Calculated properties

r2SCAN+U predicts that the Ba$_6$Ni$_5$O$_{15}$(01$\bar{1}$2) surface [R32, no. 155] (outermost layer O (out of BaO), subsurface O, Ni, O, 2 Ba (out of Ba$_2$O) and 2 O) has a surface energy σ of 0.99 J/m².
r2SCAN predicts that the La$_3$InO$_3$(100) surface [C2/m, no. 12] (outermost layer O, subsurface In) has a surface energy σ of 0.73 J/m².
r2SCAN gives the (11-20) surface of ZnO [P63mc] (ending in ZnO over ZnO) a surface energy σ of 1.15 J/m².
r2SCAN gives the K$_3$AuSn$_4$(010) surface [Pmmn, no. 59] (outermost layer K, subsurface Sn) (remark: The ionisation energy lies outside the usual range, so it may be wrong) a surface energy σ of 0.25 J/m².
r2SCAN gives the (001) surface of NiIr [C2/m] (ending in Ni over Ir) a surface energy σ of 2.65 J/m².
r2SCAN gives the (10-11) surface of HoOF [R-3m] (ending in F over Ho) a surface energy σ of 1.16 J/m².
r2SCAN gives the LiScS$_2$(10$\bar{1}$4) surface [R$\bar{3}$m, no. 166] (outermost layer LiScS$_2$, subsurface LiScS$_2$) a surface energy σ of 0.51 J/m².
r2SCAN predicts that the Gd$_2$HfO$_5$(001) surface [Cmcm, no. 63] (outermost layer Gd, subsurface O) has a surface energy σ of 1.35 J/m².
r2SCAN gives the Cu3Au-type CrPt$_3$(111) surface (outermost layer CrPt$_3$, subsurface CrPt$_3$) a surface energy σ of 1.85 J/m².
r2SCAN gives the TmCuSi(10$\bar{1}$2) surface [P6$_3$/mmc, no. 194] (outermost layer CuSi, subsurface 2 Tm) a surface energy σ of 1.42 J/m².
r2SCAN gives the (20-1) surface of NaGe6As6 [C2/m] (ending in As over Ge) a surface energy σ of 0.10 J/m².
r2SCAN predicts that the La$_4$As$_3$O$_4$(100) surface [Amm2, no. 38] (outermost layer a half layer of LaO, subsurface As) has a surface energy σ of 0.75 J/m².
r2SCAN predicts that the GeVO$_2$(10$\bar{1}$1) surface [R$\bar{3}$m, no. 166] (outermost layer a half layer of Ge, subsurface O) has a surface energy σ of 0.77 J/m².
r2SCAN predicts that the TlCu$_6$S$_4$(102) surface [I4/mmm, no. 139] (outermost layer a half layer of Cu, subsurface S) has a surface energy σ of 0.36 J/m².
r2SCAN gives the Zn$_2$Si$_2$As$_3$P(100) surface [C2, no. 5] (outermost layer a half layer of As, subsurface ZnSi) a surface energy σ of 1.04 J/m².
r2SCAN predicts that the scheelite-type silver pertechnetate(213) surface (outermost layer O, subsurface O, AgO$_2$ and Tc) has a surface energy σ of 0.27 J/m².
r2SCAN predicts that the (110) surface of Ag2CdGeS4 [Pmn21] (ending in Cd over S) has a surface energy σ of 0.27 J/m².
r2SCAN predicts that the PrNi$_2$Ge$_2$(101) surface [I4/mmm, no. 139] (outermost layer a half layer of Pr, subsurface Ni) has a surface energy σ of 1.52 J/m².
r2SCAN gives the barium titanium oxide(010) surface [C222$_1$, no. 20] (outermost layer 2 O, subsurface Ba$_2$Ti$_2$O$_2$) a surface energy σ of 1.27 J/m².
r2SCAN+rVV10 predicts that the HgCdSeS(11$\bar{2}$0) surface [R3m, no. 160] (outermost layer HgCdSeS, subsurface HgCdSeS) has a surface energy σ of 0.41 J/m².
r2SCAN gives the Bi$_2$O(SO$_4$)$_2$(010) surface [P$\bar{1}$, no. 2] (outermost layer O, subsurface a half layer of O, a half layer of O and Bi) a surface energy σ of 0.54 J/m².
r2SCAN+U predicts that the SrVO$_3$(010) surface [P2$_1$/m, no. 11] (outermost layer SrVO$_3$, subsurface SrVO$_3$) has a surface energy σ of 0.74 J/m².
r2SCAN gives the Na$_3$AlP$_2$(110) surface [Ibam, no. 72] (outermost layer a half layer of Na, subsurface Na) a surface energy σ of 0.54 J/m².
r2SCAN predicts that the Rh$_3$PdIn$_4$(10$\bar{1}$1) surface [R$\bar{3}$m, no. 166] (outermost layer a half layer of Pd, subsurface In) has a surface energy σ of 1.34 J/m².